Computed values

With r2SCAN+rVV10, we obtain for Tl2PbBr2F2 in I4/mmm, tetragonal a NN Pb–F separation of 2.37 Å, a NN Pb–Br separation of 3.03 Å and a NN Tl–Br separation of 3.19 Å.
With r2SCAN+rVV10, we obtain for Ba2ThZrS6 in P21/c, monoclinic an E_form of -2.26 eV/atom.
With r2SCAN, we obtain for Sr2PtGe3 in Fmmm a N_4d(E_F) of Sr in states/(eV·Sr atom) of 0.29, a N_5d(E_F) of Pt in states/(eV·Pt atom) of 0.26, a N_4s(E_F) of Ge in states/(eV·Ge atom) of 0.011 and a N_4p(E_F) of Ge in states/(eV·Ge atom) of 0.33.
Calculations on Li2HgCl4 in P-42m, tetragonal with r2SCAN+rVV10 yield a size of the Cl NMR quadrupolar coupling C_Q of 24.6 MHz and a highest Cl NQR frequency of 12.5 MHz.